Simulation summary

With HSE06 on r2SCAN+rVV10 geometries, we obtain for wurtzite BaO (stress-free) (remark: not checked against measurements; the wurtzite cell's phonons weren't tested) an energy relative to the rock-salt phase of 29.7 meV per formula unit. With DFT-LDA, we obtain for wurtzite MgO with 8 Be for Mg in 16 formula units (one quasi-random cell, stress-free) (remark: not checked against measurements; the rock-salt cell is probably only metastable; the wurtzite cell's phonons weren't tested) an energy relative to the rock-salt phase of -159.6 meV per formula unit.